crystal & symmetry & functional & result & experiment \\
\hline
Ca5Os2N6 & I4/mmm & GGA-PBE & density 5.40 g/cm³; energy above competing phases 41 meV/atom; cohesive energy 5.00 eV/atom; states at Fermi level 0.32 per eV per atom & - \\
cubic Rh3La4Ca3 & I-43d, cubic & r²SCAN & density 5.74 g/cm³; energy above competing phases 21 meV/atom; cohesive energy 4.32 eV/atom; states at Fermi level 0.79 per eV per atom & - \\
trigonal V6Nb11K11O48 & P-3m1, trigonal & r²SCAN+rVV10 & density 3.88 g/cm³; cohesive energy 6.02 eV/atom & - \\
CsLiWO4 & P63 & GGA-PBE & density 4.48 g/cm³; energy above competing phases 11 meV/atom; cohesive energy 5.60 eV/atom & - \\
tetragonal lithium metaborate & P-4m2, tetragonal & r²SCAN & density 2.94 g/cm³; energy above competing phases 167 meV/atom; cohesive energy 5.76 eV/atom & LiBO2 (phase not stated): density 2.18 g/cm³ (298 K, monoclinic) \\
orthorhombic Ca2PO3N & Pnma, orthorhombic & r²SCAN & density 3.33 g/cm³; energy above competing phases -21 meV/atom; cohesive energy 5.63 eV/atom & - \\
monoclinic VTi2C2 & C2/c, monoclinic & r²SCAN & density 4.94 g/cm³; energy above competing phases 89 meV/atom; cohesive energy 6.60 eV/atom; states at Fermi level 0.43 per eV per atom & - \\
D022-Mn3Ge & - & r²SCAN & density 7.12 g/cm³; cohesive energy 3.54 eV/atom; states at Fermi level 0.548 per eV per atom & - \\
monoclinic Cr2SbO6 & P21, monoclinic & r²SCAN+U & density 5.74 g/cm³; energy above competing phases 1 meV/atom; states at Fermi level 0.07 per eV per atom & - \\
monoclinic RuPSe & P21/c, monoclinic & r²SCAN+rVV10 & density 7.10 g/cm³; cohesive energy 5.02 eV/atom & density 7.14 g/cm³ (arsenopyrite type, 298 K, X-ray density) \\
kirschsteinite (FeCaSiO4) & - & r²SCAN+U & density 3.57 g/cm³ & density 3.564 g/cm³ (kirschsteinite, 298 K) \\
Bi5As3Te3 & R3m & r²SCAN+rVV10 & density 8.22 g/cm³; energy above competing phases 29 meV/atom; cohesive energy 2.79 eV/atom & - \\
cubic SnPbCs2F6 & Fm-3m, cubic & r²SCAN & density 5.36 g/cm³; energy above competing phases 76 meV/atom; cohesive energy 3.91 eV/atom & - \\
rhombohedral tricobalt tellurate & R3, rhombohedral & r²SCAN+rVV10 & density 6.30 g/cm³; energy above competing phases 126 meV/atom; cohesive energy 4.65 eV/atom & - \\
PbS & P21/m & r²SCAN & density 4.80 g/cm³; cohesive energy 3.46 eV/atom & PbS (Fm-3m): cohesive energy 137 kcal/mol, or 2.97 eV per atom; PbS (rock salt, Fm-3m): density 7.6 g/cm³ (300 K) \\
NaMnO2 & I41/amd & r²SCAN & density 4.32 g/cm³; energy above competing phases 38 meV/atom; cohesive energy 4.53 eV/atom & NaMnO2 (β, Pmmn): density 4.2 g/cm³ \\
SrAu2Ge2 & I4/mmm & GGA-PBE & density 9.40 g/cm³; energy above competing phases -31 meV/atom; cohesive energy 3.53 eV/atom; states at Fermi level 0.33 per eV per atom & density 9.89 g/cm³ (ThCr2Si2 type, X-ray density, X-ray diffraction) \\
monoclinic sodium metavanadate & C2/m, monoclinic & r²SCAN & density 2.65 g/cm³; cohesive energy 5.32 eV/atom & NaVO3 (β, metamunirite, Pnma): density 2.92 g/cm³ (calculated from unit cell, X-ray) \\
Ca2Pt3Ga & R-3m & r²SCAN & density 11.00 g/cm³; energy above competing phases -19 meV/atom; cohesive energy 5.06 eV/atom; states at Fermi level 0.38 per eV per atom & - \\
hexagonal Fe3TiScGe & P63mc, hexagonal & r²SCAN & density 6.51 g/cm³; energy above competing phases 55 meV/atom; states at Fermi level 0.62 per eV per atom & - \\
triclinic PCl4 & P1, triclinic & r²SCAN+D4 & density 1.95 g/cm³ & - \\
hexagonal CuZr2 & P-62m, hexagonal & r²SCAN & density 7.04 g/cm³; energy above competing phases 113 meV/atom; cohesive energy 5.11 eV/atom; states at Fermi level 1.22 per eV per atom & - \\
orthorhombic H3PO2 & P21212, orthorhombic & GGA-PBE & density 1.48 g/cm³; energy above competing phases 64 meV/atom; cohesive energy 3.73 eV/atom & H3PO2 (phase not stated): density 1.49 g/cm³ (298 K) \\
monoclinic ScTlF4 & C2/c, monoclinic & r²SCAN+rVV10 & density 5.71 g/cm³; energy above competing phases 3 meV/atom; cohesive energy 5.21 eV/atom & - \\